[r²SCAN+U+rVV10] Cs3CuMn2Cl9 (#12): formation energy per atom = -1.8 eV per atom
[r2SCAN] MgSc2TaN4 (#10): CIELAB lightness L* = 43, redness (a*) = 6, yellowness (b*) = -23, C* = 24
[HSE06] CdScIO6 (P-31c): calculated Eg^dir = 3.95 eV, calculated Eg (with SOC) = 3.66 eV, calculated min. direct gap (incl. SOC) = 3.95 eV
[r2SCAN] Ba5Ga5Bi (#187): imaginary part of the interband dielectric function at 3 eV = 14, imaginary part of the interband dielectric function at 5 eV = 4.5
[r²SCAN+rVV10 shifted to the HSE06 gap] NaAg2AuCl8 (#10): long-wavelength limit of the optical refractive index n∞ = 2.29, high-frequency dielectric constant ε∞ = 5.25, RI at 589 nm = 2.08, static electronic birefringence = 0.687, birefringence value (Δn) at λ = 589 nm = 0.685, direct optical absorption onset E_onset at 1 μm⁻¹ = 1.69 eV
[r²SCAN+rVV10] K3Na3CdBr8 (#166): formation energy per atom = -1.7 eV per atom
[r2SCAN] KLi2AsO4 (#121): number of 2p electrons per oxygen atom in filled states = 5.1, VBM-referenced center of mass of the occupied O 2p partial DOS = -1.57 eV
[r2SCAN] Tl2NpO2F4 (#12): local magnetic moment on Np = 0.81 Bohr magnetons, local magnetic moment on O = -0.03 Bohr magnetons
[r2SCAN] CrMn3N (#31): EFG tensor eigenvalue Vzz for Cr = -4.73 ×10²¹ V/m², electric field gradient asymmetry η at the chromium nucleus = 0.01, size of the Cr NMR quadrupolar coupling CQ = 17.2 MHz, Cr NQR frequency ν_NQR (highest line) = 8.58 MHz, EFG tensor eigenvalue Vzz for N = -1.66 ×10²¹ V/m², electric field gradient asymmetry η at the nitrogen nucleus = 0.02
[r²SCAN+rVV10] CaY2Te4 (P2/m): elastic tensor component C11 = 78.3 GPa, elastic tensor component C12 = 18.6 GPa, elastic tensor component C13 = 24.1 GPa, elastic tensor component C22 = 76.2 GPa, elastic tensor component C23 = 20.6 GPa, elastic tensor component C33 = 54.0 GPa
[r²SCAN shifted to the HSE06 gap+SOC] Cs2PoOF4 (#63): direct optical absorption onset E_onset at 1 μm⁻¹ = 5.72 eV, calculated onset energy in excess of the band gap Eg = 0.00 eV, direct optical absorption onset E_onset at 10 μm⁻¹ = 5.88 eV, α at 589 nm (direct transitions only) = 0.00 per μm, theoretical maximum power conversion efficiency of a 0.5 μm thick solar cell from direct absorption = 0.0 %
[r²SCAN+U] K2Cu3PdF12 (#5): mean Bader basin volume V_Bader of K = 23.2 Å3, mean Bader basin volume V_Bader of Cu = 9.0 Å3, mean Bader basin volume V_Bader of Pd = 10.5 Å3, mean Bader basin volume V_Bader of F = 15.0 Å3
[HSE06] RbK3In2Br6 (C2/m): calculated Eg^dir = 3.81 eV, calculated Eg (with SOC) = 3.77 eV
[r2SCAN] ordered RuSn0.5Si0.5 (#123): resistivity × MFP, worst axis = 20.0 ×10⁻¹⁶ Ω m²
[r2SCAN] SrRh2O4 (#80): formation energy per atom = -1.4 eV per atom
[r²SCAN+U shifted to the HSE06 gap] Ca3CuNi2(PO4)4 (#15): long-wavelength limit of the optical refractive index n∞ = 1.67, high-frequency dielectric constant ε∞ = 2.78, RI at 589 nm = 1.69, static electronic birefringence = 0.043, birefringence value (Δn) at λ = 589 nm = 0.049, Abbe number Vd = 51